First-principles data

[optB88-vdW//r2SCAN+rVV10] bare Ru(0001) slab, reaction [I]* + Hf(NMe2)4 → NMe2* + [I]Hf(NMe2)3* (Hf(NMe2)4 = tetrakis(dimethylamido)hafnium) at a full inhibitor layer of iodoethane (bound by EtI → C2H4* + I* + ½ H2; 2.5 per nm²), less one molecule per cell,, 1.57 nm² supercell (remark: not checked against measurements): TS energy relative to separated reactants = -0.15 eV, ETS − EIS, with the adsorbed state as initial state (IS) = 0.67 eV, E(adsorbed products) − E(separated reactants) = -0.50 eV, E(separated products) − E(separated reactants) = 0.95 eV
[optB88-vdW//r2SCAN+rVV10] amorphous SiO2 with 4.1×10¹⁴ OH/cm², reaction [C2H2N3]* + HfCp(NMe2)3 → NMe2* + [C2H2N3]Hf(C5H5)(NMe2)2 (HfCp(NMe2)3 = (cyclopentadienyl)tris(dimethylamido)hafnium) at a full inhibitor layer of 1,2,4-triazole (bound by triazole + OH* → C2H2N3* + H2O; 3.4 per nm²), less one molecule per cell,, 1.45 nm² supercell (remark: not checked against measurements; a higher saddle may lie on the way; an unconfirmed saddle; one patch of a glass that a learned potential made; the slab has a lower form): TS energy relative to separated reactants = -0.55 eV, ETS − EIS, with the adsorbed state as initial state (IS) = 0.63 eV